Calculated properties

Task: estimate the DFT-r2SCAN result for Sc<sub>3</sub>CuPt [P2/m].
Answer: density of states within about 0.2 eV of the Fermi level 0.776 states/eV per atom

Task: estimate the PBEsol+SOC result for KNdSe<sub>2</sub> [R-3m].
Answer: density of states within about 0.2 eV of the Fermi level 1.484 states/eV per atom, largest spin moment on one atom 2.909 μB and largest orbital moment on one atom, in size 1.981 μB